formula	space group	theory	formation energy [eV per atom]
trigonal NiAgCu2Al6	P3m1, #156	r²SCAN+rVV10	-0.24